crystal & symmetry & case & method & computed band gap [eV] \\
\hline
Ga5AlP3As3 & Cm & +1% uniaxial strain along [100] & HSE06@PBE & 1.9 \\
Rb$_{2}$Au$_{2}$Ti$_{2}$PN$_{3}$ & Fmm2 & - & SCAN & 1.0 \\
NbAl2 & I4/mmm & at 6 GPa & r2SCAN & 0.0 \\
ordered Sn$_{0.5}$Si$_{0.5}$O$_{2}$ & Cmmm & on the lattice of GeSiO4 & GW (G₀W₀@PBE) & 5.9 \\